Calculated properties

Crystal & System & Functional & Remark & Harmonic wavenumber [cm-1] \\
\hline
low-cristobalite SiO2(101) (single-silanol coverage: 4.9 nm⁻²) & band of the rock of CH3 bonded to N (mixed with the rock of CH3 bonded to C; the higher in wavenumber of 2 such; one mode per cell) at the reacting site before the step O-Hf(NEtMe)(OH)2* + H2O → O-Hf(OH)3* + HNEtMe (earlier: Hf(NEtMe)4 binds at O-H and loses NEtMe as HNEtMe, then H2O replaces the grafted group's NEtMe with OH, releasing HNEtMe (twice)), 1.6 nm² surface cell & r2SCAN+rVV10 & such values missed their lab check in r2SCAN+rVV10 & 1243 \\